Simulation summary

r²SCAN predicts that a (1 1 0) slab of NiPdSi2 [Pmm2, No. 25] (11.4 Å thick film) has a density of states within about 0.2 eV of the Fermi level of 0.226 states/eV per atom.
PBE+D3(BJ) predicts that a two-dimensional structure of MoAsI [R3m, No. 160] (layer count 5) has a density of states within about 0.2 eV of the Fermi level of 0.362 states/eV per atom.
PW91 predicts that ordered Hf0.5Ti0.5Si [Pmn2_1, No. 31] has a density of states within about 0.2 eV of the Fermi level of 0.269 states/eV per atom.
r²SCAN+D4 predicts that the (110) surface of fluorite-type LaH2 [Fm-3m] (9.9 Å film) has a density of states within about 0.2 eV of the Fermi level of 0.292 states/eV per atom.
GGA-PBE predicts that a two-dimensional structure of NbTaO2S2 [Cm, No. 8] (layer count 2) has a density of states within about 0.2 eV of the Fermi level of 0.407 states/eV per atom.
r²SCAN gives Au2AgSn [Cmcm] a density of states within about 0.2 eV of the Fermi level of 0.273 states/eV per atom.
PW91 gives a (0 1 0) slab of WTaO4 [Cmmm, No. 65] (14.2 Å thick film) a density of states within about 0.2 eV of the Fermi level of 0.511 states/eV per atom.
GGA-PBEsol predicts that a (0001) slab of LiHg3 [P6_3/mmc, No. 194] (12.0 Å thick film) (remark: doubtful) has a density of states within about 0.2 eV of the Fermi level of 0.423 states/eV per atom.
GGA-PBEsol predicts that the (100) surface of RuNiGe2 [P21] (14.3 Å film) has a density of states within about 0.2 eV of the Fermi level of 0.469 states/eV per atom.
GGA-PBE gives FeB-type LaSi [Pnma] a density of states within about 0.2 eV of the Fermi level of 0.810 states/eV per atom.
GGA-PBEsol predicts that SrNi2As2 [I4/mmm] has a density of states within about 0.2 eV of the Fermi level of 0.539 states/eV per atom.
GGA-PBE predicts that a (1 1 0) slab of titanium [Fm-3m, No. 225] (10.0 Å thick film) has a density of states within about 0.2 eV of the Fermi level of 1.617 states/eV per atom.
WC gives the (110) surface of Al [Fm-3m] (5.7 Å film) (remark: doubtful) a density of states within about 0.2 eV of the Fermi level of 0.260 states/eV per atom.
rev-vdW-DF2 predicts that a two-dimensional structure of 1T-tantalum(IV) sulfide (layer count 4) has a density of states within about 0.2 eV of the Fermi level of 0.501 states/eV per atom.
vdW-DF-C09 predicts that Ge2Al2S5 [P-3m1] (remark: doubtful) has a density of states within about 0.2 eV of the Fermi level of 0.041 states/eV per atom.
GGA-PBE predicts that L10 FeNi has a density of states within about 0.2 eV of the Fermi level of 0.614 states/eV per atom, a mean Fermi velocity of 4.615 10⁵ m/s, a spin polarisation near the Fermi level of -28.54 % and a largest spin moment on one atom of 2.558 μB. Experimentally, Fe0.5Ni0.5 (alloy, Fm-3m) has an ordered moment of 2.6 μB (for Fe, neutron diffraction and magnetometry).
GGA-PBEsol predicts that the (010) surface of Ni2GeSi [Pmc21] (5.6 Å film) has a density of states within about 0.2 eV of the Fermi level of 0.618 states/eV per atom.
GGA-PBE gives ordered Si0.5Ge0.25Sn0.25 [P3m1, No. 156] (remark: doubtful) a density of states within about 0.2 eV of the Fermi level of 0.040 states/eV per atom.
PBE+SOC gives a (1 1 1) slab of gold [Fm-3m, No. 225] (11.7 Å thick film) a density of states within about 0.2 eV of the Fermi level of 0.321 states/eV per atom.
PBE+D3(BJ) gives a two-dimensional structure of WNbS4 [Cm, No. 8] (layer count 3) a density of states within about 0.2 eV of the Fermi level of 0.474 states/eV per atom.
LDA gives a (1 1 0) slab of L21 AlCu2Zr (8.7 Å thick film) a density of states within about 0.2 eV of the Fermi level of 0.484 states/eV per atom.
GGA-PBE predicts that ZnPdZr2 [P4/mmm, No. 123] has a density of states within about 0.2 eV of the Fermi level of 0.813 states/eV per atom and a mean Fermi velocity of 3.542 10⁵ m/s.
r²SCAN+rVV10 predicts that a (0 0 1) slab of AgTi2 [I4/mmm, No. 139] (17.9 Å thick film) has a density of states within about 0.2 eV of the Fermi level of 1.149 states/eV per atom.
BLYP predicts that the (11-20) surface of CoAl2 [P-3m1] (5.5 Å film) has a density of states within about 0.2 eV of the Fermi level of 0.931 states/eV per atom, a spin polarisation near the Fermi level of -29.69 % and a largest spin moment on one atom of 1.095 μB.
r²SCAN gives a (11-20) slab of TaHfC2 [R-3m, No. 166] (8.0 Å thick film) a density of states within about 0.2 eV of the Fermi level of 0.252 states/eV per atom.
GGA-PBEsol gives a (11-20) slab of ZnCu [R-3m, No. 166] (6.5 Å thick film) a density of states within about 0.2 eV of the Fermi level of 0.417 states/eV per atom.
r²SCAN gives a (1 1 0) slab of CsCl-type HgLa [Pm-3m, No. 221] (8.3 Å thick film) a density of states within about 0.2 eV of the Fermi level of 1.051 states/eV per atom.
GGA-PBE predicts that a (001) film of TiRuSi (about 7 Å thick (on the ordered crystal's own axes), with Pt for the outermost Si) has a density of states within about 0.2 eV of the Fermi level of 0.692 states/eV per atom.
AM05 gives α-BiLi a density of states within about 0.2 eV of the Fermi level of 0.328 states/eV per atom and a mean Fermi velocity of 13.66 10⁵ m/s.
GGA-PBE gives the (100) surface of GeSi3 [C2] (13.5 Å film, hydrogen-capped) (remark: doubtful) a density of states within about 0.2 eV of the Fermi level of 0.033 states/eV per atom.
GGA-PBEsol predicts that the (100) surface of FePtPd2Ni2 [C2] (6.5 Å film) has a density of states within about 0.2 eV of the Fermi level of 1.171 states/eV per atom, a spin polarisation near the Fermi level of -64.87 % and a largest spin moment on one atom of 3.121 μB.
rev-vdW-DF2 predicts that a (11-20) slab of AlB2-type lutetium diboride [P6/mmm, No. 191] (11.3 Å thick film) (remark: doubtful) has a density of states within about 0.2 eV of the Fermi level of 0.353 states/eV per atom.